Simulation summary

## hexagonal Nb4B2SnGe (P-6m2)
SCAN results
volume: 15 Å³ per atom

## rhombohedral Pb5S2Se2Te (R3m)
r2SCAN results
calculated band gap: 0.7 eV

## orthorhombic TaNb2VC4 (Pmm2)
r2SCAN results
calculated band gap: 0.0 eV

## rhombohedral Nb3Ta2TiC3 (R3)
HSE06 results
density of states within about 0.2 eV of the Fermi level: 0.364 states/eV per atom

## K2RuClBr5 (I4mm)
HSE06 results
magnetic moment: 0.2 μB per atom

## LuAuTe2 (R-3m)
BLYP results
formation energy: -0.8 eV per atom

## orthorhombic Ga2BaSe2Te2 (Cccm)
PBEsol results
remark: doubtful
static dielectric constant: 12

## monoclinic KBrF2 (C2/m)
r2SCAN results
volume: 24 Å³ per atom